{"formula": "cubic AgTe3", "sg": "Im-3m", "xc": "G0W0 from r2SCAN", "G0W0 electron inelastic scattering length at 5 eV [nm]": 3.8, "quasihole lifetime at 2 eV from one-shot GW [fs]": 4.3, "hot-hole inelastic mean free path λ_h at 2 eV from one-shot GW [nm]": 4.2}